Simulation summary

With r2SCAN+rVV10, we obtain for α-cristobalite SiO2(101) (4.9 single silanols per nm²) with adsorbed SbCl3 (coverage 0.61 per nm², intact) a surface deformation energy of 0.21 eV, an adsorbate deformation energy of 0.06 eV, an adsorbate-surface interaction energy E_int at the adsorbed geometry of -0.95 eV, a non-local dispersion part of the adsorption energy of -0.28 eV, a ΔZPE_ads of 0.01 eV and a highest harmonic vibrational frequency of the adsorbate of 357 1/cm.